Computed values

Within r²SCAN+U, Ag1 F4 Mn1 (P2$_1$/c) is found to have a modulus of rigidity of 22.0 GPa, a Young's modulus of 58.8 GPa, a Poisson's ratio σ of 0.34, a crystal density of 5.08 g/cm^3, a bulk modulus of elasticity of 56.7 GPa and a Ranganathan–Ostoja-Starzewski anisotropy index of 1.7.